{"compound": "SrGaSiH", "space_group": "P3m1", "system": "+2.4% biaxial strain in the (10-10) plane", "method": "evGW0@r2SCAN", "computed band gap [eV]": 1.01}
{"compound": "monoclinic lead(II) oxalate", "space_group": "C2/c", "system": "+1.6% biaxial strain in the (010) plane", "method": "sX-LDA", "computed band gap [eV]": 4.18}